crystal & symmetry & system & functional & remark & surface formation energy [J/m^2] \\
\hline
MgTi5N6 & C2/m & (10-1) surface & DFT-r2SCAN & - & 1.44 \\
rhombohedral Rb$_{2}$PbSe$_{2}$O$_{6}$ & R$\bar{3}$m, #166 & (01$\bar{1}$8)-oriented surface & r2SCAN+rVV10 & - & 0.29 \\
tetragonal intermetallic FePd$_{6}$Au & P4/mmm, #123 & (113)-oriented surface & DFT-r2SCAN & - & 1.58 \\
cubic TiGeF$_{6}$ & Fm$\bar{3}$m, #225 & (111)-oriented surface & DFT-r2SCAN & perhaps lowered by a distortion & 0.03 \\
orthorhombic intermetallic Rb$_{3}$AuSn$_{4}$ & Pmmn, #59 & (100)-oriented surface & DFT-r2SCAN & - & 0.26 \\
CuMnTeO6 & P42nm & (100) surface & DFT-r2SCAN & - & 1.10 \\
BaAu & Pnma & (210) surface & DFT-r2SCAN & - & 0.47 \\
tetragonal intermetallic MnCoAl$_{2}$ & I4/mmm, #139 & (100)-oriented surface & DFT-r2SCAN & - & 1.94 \\